DFT results

KSnH(100) (Ama2), 9.3 Å slab
functional: r²SCAN
ionization energy: 3.17 eV

SnGe3Si10 (Cm)
functional: PBEsol
lattice constant a: 28.05 Å
lattice constant b: 3.930 Å
lattice constant c: 5.554 Å

ScTi3Co8 (R3m)
functional: r²SCAN
remark: doubtful: a missing or small moment may come from starting with too little spin, or none
density of states within about 0.4 eV of the Fermi level: 1.275 states/eV per atom

Y8Ti(100) (I4/mmm), 10.4 Å slab
functional: r²SCAN
mean distance to the nearest neighbour: 3.365 Å
distance between the film's outermost nuclei: 8.739 Å
shortest distance between two atoms: 3.288 Å

Ir3PtGa4(110) (P4/mmm), 4.1 Å slab
functional: r²SCAN
remark: doubtful
density of states within about 0.2 eV of the Fermi level: 0.638 states/eV per atom

In3Al3P2As4 (P3m1), neutral antisite arsenic on the indium sublattice (site 2 of 3), 48-atom host supercell
functional: HSE06
mean outward shift of the defect site's first shell of neighbours: 0.016 Å
largest shift of a host atom: 0.138 Å

Cu2InAlSe4 (I-42m)
functional: vdW-DF2
remark: doubtful: it includes the strain energy of another functional's geometry
formation energy: -0.51 eV/atom

HfZr2TiO8 (C2/m)
functional: r²SCAN
lattice constant a: 9.558 Å
lattice constant b: 6.355 Å
lattice constant c: 4.803 Å

InGa7As3Sb5 (Pm), neutral arsenic vacancy (site 2 of 3), 32-atom host supercell
functional: r²SCAN
mean outward shift of the defect site's first shell of neighbours: -0.211 Å
largest shift of a host atom: 0.809 Å

Zn2In2S5, neutral zinc vacancy (site 2 of 2) in a sheet, 36-atom host supercell
functional: AM05
remark: doubtful
work function: 6.62 eV

In3Al2PSb4(11-20) (R3m), 4.4 Å slab
functional: PBEsol+D3
calculated band gap: 1.49 eV

Cr5NiS8 (P-1), (010) surface, 10.3 Å film
functional: PBEsol
remark: not the ground state; doubtful
density of states within about 0.2 eV of the Fermi level: 0.672 states/eV per atom
spin polarisation near the Fermi level: 8.15 %
largest spin moment on one atom: 1.649 μB